{"compound": "gaseous Zn(NEt2)2", "system": "name: bis(diethylamido)zinc", "method": "binary-encounter-Bethe (BEB) theory on G0W0 levels//ωB97X-D3(BJ)", "remark": "not checked against measurements", "electron energy E_max at peak ionization cross section [eV]": 76}
{"compound": "gaseous Sb(tBu)Cl2", "system": "name: (tert-butyl)dichloroantimony", "method": "binary-encounter-Bethe (BEB) theory on G0W0 levels//ωB97X-D3(BJ)", "remark": "not checked against measurements", "electron energy E_max at peak ionization cross section [eV]": 68}
{"compound": "gaseous SiH2", "system": "name: silylene", "method": "binary-encounter-Bethe (BEB) theory on G0W0 levels//ωB97X-D3(BJ)", "remark": "not checked against measurements", "electron energy E_max at peak ionization cross section [eV]": 52}
{"compound": "gaseous TeCl(OSiMe3)", "system": "name: chloro(trimethylsiloxo)tellurium", "method": "binary-encounter-Bethe (BEB) theory on G0W0 levels//ωB97X-D3(BJ)", "remark": "not checked against measurements", "electron energy E_max at peak ionization cross section [eV]": 68}
{"compound": "gaseous AlH(SiMe3)", "system": "name: hydrido(trimethylsilyl)aluminium", "method": "binary-encounter-Bethe (BEB) theory on G0W0 levels//ωB97X-D3(BJ)", "remark": "not checked against measurements", "electron energy E_max at peak ionization cross section [eV]": 60}
{"compound": "gaseous InMe2(OMe)", "system": "name: methoxodimethylindium", "method": "binary-encounter-Bethe (BEB) theory on G0W0 levels//ωB97X-D3(BJ)", "remark": "not checked against measurements", "electron energy E_max at peak ionization cross section [eV]": 77}
{"compound": "gaseous CF2=C=CF2", "system": "name: tetrafluoroallene", "method": "binary-encounter-Bethe (BEB) theory on G0W0 levels//ωB97X-D3(BJ)", "remark": "not checked against measurements", "electron energy E_max at peak ionization cross section [eV]": 106}
{"compound": "gaseous GeH2Cl", "system": "name: chlorogermyl radical", "method": "binary-encounter-Bethe (BEB) theory on G0W0 levels//ωB97X-D3(BJ)", "remark": "not checked against measurements", "electron energy E_max at peak ionization cross section [eV]": 60}
{"compound": "gaseous Te(NEtMe)2", "system": "name: bis(ethylmethylamido)tellurium", "method": "binary-encounter-Bethe (BEB) theory on G0W0 levels//ωB97X-D3(BJ)", "remark": "not checked against measurements", "electron energy E_max at peak ionization cross section [eV]": 68}
{"compound": "gaseous SbCl2(NiPr2)", "system": "name: dichloro(diisopropylamido)antimony", "method": "binary-encounter-Bethe (BEB) theory on G0W0 levels//ωB97X-D3(BJ)", "remark": "not checked against measurements", "electron energy E_max at peak ionization cross section [eV]": 70}
{"compound": "gaseous Si(OMe)(OEt)", "system": "name: ethoxo(methoxo)silicon", "method": "binary-encounter-Bethe (BEB) theory on G0W0 levels//ωB97X-D3(BJ)", "remark": "not checked against measurements", "electron energy E_max at peak ionization cross section [eV]": 76}
{"compound": "gaseous Mg(NEtMe)2", "system": "name: bis(ethylmethylamido)magnesium", "method": "binary-encounter-Bethe (BEB) theory on Hartree-Fock orbitals with an ωB97M-V threshold", "remark": "not checked against measurements", "electron energy E_max at peak ionization cross section [eV]": 73}
{"compound": "gaseous AsH2(SH)", "system": "name: (sulfanyl)arsine", "method": "binary-encounter-Bethe (BEB) theory on G0W0 levels//ωB97X-D3(BJ)", "remark": "not checked against measurements", "electron energy E_max at peak ionization cross section [eV]": 58}
{"compound": "gaseous MgCp(tBu)", "system": "name: (tert-butyl)(cyclopentadienyl)magnesium", "method": "binary-encounter-Bethe (BEB) theory on Hartree-Fock orbitals with an ωB97M-V threshold", "remark": "not checked against measurements", "electron energy E_max at peak ionization cross section [eV]": 70}
{"compound": "gaseous Sn(NEtMe)2", "system": "name: bis(ethylmethylamido)tin", "method": "binary-encounter-Bethe (BEB) theory on G0W0 levels//ωB97X-D3(BJ)", "remark": "not checked against measurements", "electron energy E_max at peak ionization cross section [eV]": 69}
{"compound": "gaseous AlH3(OMe2)", "system": "name: (dimethyl ether)trihydridoaluminium", "method": "binary-encounter-Bethe (BEB) theory on G0W0 levels//ωB97X-D3(BJ)", "remark": "not checked against measurements", "electron energy E_max at peak ionization cross section [eV]": 70}